Computed values

Formula & Space group & Functional & Remark & net magnetization [μ_B/atom] \\
\hline
zinc-blende LiI & F-43m & DFT-PBE & - & 0.00 \\
Mn2Ge & Fm-3m & DFT-r2SCAN & - & 0.00 \\
Mg(HCO2)2 & I-42d, tetragonal & DFT-PBE & - & 0.00 \\
Li2Fe5O8 & P1 & r2SCAN+U & - & 0.27 \\
La2CuTiO6 & P2/m, monoclinic & r2SCAN+U & - & 0.00 \\
Cs2NiVF6 & Fm-3m, cubic & DFT-r2SCAN & - & 0.50 \\
NaMoNF3 & Cc, monoclinic & DFT-r2SCAN & - & 0.00 \\
Sr2FeVO6 & Fm-3m, cubic & DFT-r2SCAN & - & 0.00 \\
TlOs(PO4)2 & P-3, trigonal & DFT-HSE06 & - & 0.00 \\
NeTl2Ca3O4 & P-3m1, trigonal & DFT-r2SCAN & - & 0.00 \\
NaLaAu2Si2 & P-3m1, trigonal & DFT-PBE & - & 0.00 \\
PCl9 & P-421m & r2SCAN+D4 & - & 0.00 \\
CsTlTa2S6 & Cm, monoclinic & DFT-r2SCAN & - & 0.00 \\
Gd4Ni3Ru3Ga2 & C2/m, monoclinic & DFT-r2SCAN & - & 2.33 \\
KScBr4 & P-1, triclinic & DFT-r2SCAN & - & 0.00 \\
C-type samaria & - & DFT-HSE06 & 4f moments left out & 0.00 \\
Sc3AlN4 & Cmmm & DFT-r2SCAN & - & 0.00 \\
silver bismuth selenide (AgBiSe2) & P6_3mc, hexagonal & r2SCAN+rVV10 & - & 0.00 \\
K9V2P4F5 & I4mm, tetragonal & DFT-r2SCAN & the magnetic order is undecided & 0.10 \\
Pb2Sb2Te5 & P-3m1, trigonal & DFT-r2SCAN & - & 0.00 \\
K2PdBi2 & Cmmm & r2SCAN+rVV10 & - & 0.00 \\
Al(HF2)3 & P6_322, hexagonal & DFT-PBE & - & 0.00 \\
La4MgMn4I & P4/m, tetragonal & DFT-PBE & - & 1.15 \\
BeCN2 & I-4m2, tetragonal & r2SCAN+rVV10 & - & 0.00 \\
NaPd4P2 & Cmmm & DFT-PBEsol & - & 0.00 \\
Cs2Ta(O2)F5 & P1, triclinic & DFT-r2SCAN & - & 0.00 \\
corundum-type cobaltic oxide & - & DFT-r2SCAN & - & 0.00 \\
LaMnFeS4 & I222, orthorhombic & DFT-r2SCAN & - & 0.00 \\
cadmium metagermanate (CdGeO3) & C222, orthorhombic & DFT-r2SCAN & - & 0.00 \\
CaZn2Sn2 & I4/mmm, tetragonal & DFT-r2SCAN & - & 0.00 \\
Ho3Pt2Si3 & Cmcm & DFT-PBE & 4f moments left out & 0.00 \\
Hf2Zr3SnSb3 & Cmcm & DFT-r2SCAN & - & 0.00 \\